{"formula": "Ga4Hf3Ge2O16", "sg": "C2/m, #12", "xc": "r²SCAN", "magnetic moment [μB/atom]": 0.00}